{"formula": "film of cubic tantalum nitride (100) on cubic ScPtSb (100)", "xc": "r2SCAN+rVV10", "minimum interfacial distance [Å]": 2.06, "interface dipole Δ [eV]": -1.07}
{"formula": "film of hexagonal Ti2AlC (0001) on bcc chromium (111)", "xc": "r2SCAN+rVV10", "minimum interfacial distance [Å]": 2.48}
{"formula": "R32 Ni3S2(10-11) on Pmn21 Cu2CdGeS4(010)", "xc": "r2SCAN+rVV10", "minimum interfacial distance [Å]": 2.29, "interface dipole Δ [eV]": 0.0243}
{"formula": "film of fcc gold (100) on β-Lu2Si2O7 (110)", "xc": "r2SCAN+rVV10", "minimum interfacial distance [Å]": 2.37, "interface dipole Δ [eV]": 0.421}
{"formula": "film of fcc gold (111) on orthorhombic lead(II) oxide (100)", "xc": "r2SCAN+rVV10", "minimum interfacial distance [Å]": 2.91, "interface dipole Δ [eV]": 1.33}
{"formula": "film of rhombohedral nickel subsulfide (01-12) on tetragonal copper aluminum disulfide (101)", "xc": "r2SCAN+rVV10", "minimum interfacial distance [Å]": 2.23, "interface dipole Δ [eV]": -0.162}
{"formula": "P6/mmm MgB2(10-11) on I4/mmm Na2HgO2(110)", "xc": "r2SCAN+rVV10", "minimum interfacial distance [Å]": 1.42, "interface dipole Δ [eV]": 0.745}
{"formula": "film of cubic LaMg (110) on tetragonal zinc germanium arsenide (110)", "xc": "r2SCAN+rVV10", "minimum interfacial distance [Å]": 2.76, "interface dipole Δ [eV]": -1.16}
{"formula": "film of L12 VIr3 (100) on cubic strontium titanate (110), lattice match 3", "xc": "r2SCAN+rVV10", "minimum interfacial distance [Å]": 1.94, "interface dipole Δ [eV]": 1.18}
{"formula": "Fm-3m Ag(100) on I-42d MgSiAs2(110), fit 3", "xc": "r2SCAN+rVV10", "minimum interfacial distance [Å]": 2.53, "interface dipole Δ [eV]": -0.370}
{"formula": "film of cubic YZn (110) on cubic hafnium oxide (110)", "xc": "r2SCAN+rVV10", "minimum interfacial distance [Å]": 2.27, "interface dipole Δ [eV]": 1.26}
{"formula": "film of orthorhombic hafnium pentatelluride (010) on cubic germanium (111)", "xc": "r2SCAN+rVV10", "minimum interfacial distance [Å]": 2.55, "interface dipole Δ [eV]": -0.344}
{"formula": "Pm-3m TbZn(100) on I4/mmm Ba2HfS4(001)", "xc": "r2SCAN+rVV10", "minimum interfacial distance [Å]": 3.12, "interface dipole Δ [eV]": 1.10}
{"formula": "film of orthorhombic GeAsSe (001) on cubic indium oxide (100)", "xc": "r2SCAN+rVV10", "minimum interfacial distance [Å]": 1.80}
{"formula": "Fd-3m TiW(100) [bcc (100)] on C2/m MgV2O6(001)", "xc": "r2SCAN+rVV10", "minimum interfacial distance [Å]": 1.92, "interface dipole Δ [eV]": -0.880}
{"formula": "film of cubic titanium nitride (100) on zircon-type tantalum borate (110)", "xc": "r2SCAN+rVV10", "minimum interfacial distance [Å]": 2.03, "interface dipole Δ [eV]": -1.86}